Computed values

1. Y4Ga2N, (001) film, approximately 15 Å thick, indexed in the unit cell of the ordered structure: hybrid DFT (HSE06) density of states within about 0.2 eV of the Fermi energy 0.431 states/eV per atom
2. ScTaO4 (P2/m), sheet, 2 layers: DFT (r2SCAN) theoretical VBM–CBM gap 4.03 eV
3. La2NiCuSi4 (Amm2, #38): HISS density of states within about 0.4 eV of the Fermi energy 0.221 states/eV per atom
4. LaMnF5 (C2/c, #15), neutral V_F defect (next to 1 Mn), 28 atoms/cell: hybrid DFT (HSE06) (remark: not the ground state) theoretical maximum gap around the Fermi energy 2.222 eV, theoretical occupied-unoccupied gap 1.699 eV, total spin magnetic moment of the cell 19 μ_B, largest atomic spin magnetic moment 4.429 μ_B
5. Ba2SrMgSi2 (Pmc2_1, #26): optB88-vdW (remark: doubtful: it includes the strain energy of another functional's geometry) formation energy from the elements -0.51 eV per atom
6. cubic TiAl3(111) surface, 11.4 Å slab: rev-vdW-DF2 density of states within about 0.2 eV of the Fermi energy 0.378 states/eV per atom
7. Ag2CuAl (P2/m, #10), neutral C_i defect, 32 atoms/cell: HSE03 density of states within about 0.4 eV of the Fermi energy 0.234 states/eV per atom
8. MnBiS2Br(100) surface (C2/m, #12), 18.7 Å slab: PBEsol+DMFT (remark: not the ground state) largest local d moment surviving at long times in the paramagnet 4.847 μ_B, maximum short-time (τ = 0) d-shell moment 4.863 μ_B
9. HfTiMn4 (F-43m): MS2 (remark: doubtful) density of states within about 0.4 eV of the Fermi energy 0.662 states/eV per atom, spin polarization P close to the Fermi level -3.95 %, largest atomic spin magnetic moment 1.057 μ_B
10. ZrTa2C3 (Immm, #71), neutral V_C defect (site 2 of 2), 30-atom supercell, referenced to the pure elements: MACE-MPA-0 (machine-learned potential) E_f 0.87 eV
11. Ti2CoNiGe2 (Pmc2_1, #26): DFT (r2SCAN) mass density 7.281 g/cm³, mean nearest-neighbour distance 2.433 Å, unit cell dimension a 3.730 Å, b lattice parameter 7.039 Å, lattice constant c 6.229 Å, mean Ti–neighbor distance (16 nearest neighbors) 2.922 Å
12. Ga4BP4Sb(11-20) surface (R3m, #160), 7.6 Å slab: HISS (remark: doubtful: this k-mesh is coarse for a metal) electron affinity (EA) 4.09 eV